Calculated properties

Co₂Ta (Fd3̄m) by r2SCAN => near-Fermi-level density of states (DOS, window half-width ≈ 0.4 eV) 1.008 states/eV per atom, spin polarisation in the vicinity of the Fermi level 4.51 %, maximum local spin moment 1.460 μ_B
ZrNi2SiGe (P4/mmm), 2 + 2 superlattice by r2SCAN => V/N 14.1 A^3/atom
SrLaNO (R3m) by MACE-MPA-0+D3(BJ) (machine-learned potential) => V/N 17.8 A^3/atom
SnCa₂BaO (P4/mmm) by LDA (remark: doubtful: it includes the strain energy of another functional's geometry) => E_f -1.74 eV atom⁻¹
RhPt2Al2 (Cmmm) by r2SCAN => theoretical band-gap energy 0.00 eV
TaSeS (R-3m), 4 + 4 superlattice by rev-vdW-DF2 => near-Fermi-level density of states (DOS, window half-width ≈ 0.4 eV) 0.479 states/eV per atom
YCaSeS (P4mm), 2/2 superlattice by r2SCAN+SOC (remark: doubtful: it includes the strain energy of another functional's geometry) => E_f -2.25 eV atom⁻¹
La2Au8InAg (P-4m2), 2 + 2 superlattice by PBEsol => E_f -0.48 eV atom⁻¹
NiCoCr₄B₄ (Pmmm), 1/1 superlattice by MACE-MPA-0 (machine-learned potential) => V/N 8.7 A^3/atom
Ir4GaSn2Pb (P-6m2), 2 + 2 superlattice by r2SCAN => V/N 19.2 A^3/atom
ordered Zr₀.₅Ti₀.₅Mn₂ (F4̄3m) by r2SCAN (remark: doubtful) => E_f -0.04 eV atom⁻¹
HgCdS2 (Cm) by PBEsol => theoretical band-gap energy 0.18 eV
PbZrCa₂O₆ (C2/m) by SevenNet-l3i5 (machine-learned potential) => E_f -2.47 eV atom⁻¹
CuNiLa₂As₂ (P6̄m2) by OFR2 => near-Fermi-level density of states (DOS, window half-width ≈ 0.4 eV) 0.613 states/eV per atom
Cu₅RhMo₂ (Amm2) by PET-OMat-S (machine-learned potential) => V/N 13.2 A^3/atom
U2BiSbTe2 (P-4m2), 1 + 1 superlattice by HSE06 => near-Fermi-level density of states (DOS, window half-width ≈ 0.4 eV) 0.467 states/eV per atom, spin polarisation in the vicinity of the Fermi level 67.38 %, maximum local spin moment 2.678 μ_B
ZnRu₂V (P4/mmm) by LDA (remark: doubtful: it includes the strain energy of another functional's geometry) => E_f -0.19 eV atom⁻¹
TiPt4 (R-3m) by PBEsol => near-Fermi-level density of states (DOS, window half-width ≈ 0.4 eV) 1.024 states/eV per atom
ZrTaV2Ge2 (P4mm) by HSE06 => theoretical band-gap energy 0.00 eV
In₂PdNiPt₂Y₂ (P3m1), 2/2 superlattice by PBEsol => near-Fermi-level density of states (DOS, window half-width ≈ 0.4 eV) 0.570 states/eV per atom
BaBiN3 (Pm-3m) by r2SCAN => unit-cell parameter a 4.378 Å, mass density 7.686 g cm⁻³, mean nearest-neighbour distance 2.370 Å, avg. distance from Bi to its 6 NNs 2.189 Å
ordered Ba₀.₅Ca₀.₅Au₃Ga (P4mm), 1/1 superlattice by r2SCAN => near-Fermi-level density of states (DOS, window half-width ≈ 0.4 eV) 0.381 states/eV per atom
RuFeV₂ (Pmmm), 3/3 superlattice by PET-OMat-S (machine-learned potential) => E_f -0.17 eV atom⁻¹
Au₃RhTiHf (P4mm), 1/1 superlattice by PET-OMat-S (machine-learned potential) => E_f -0.62 eV atom⁻¹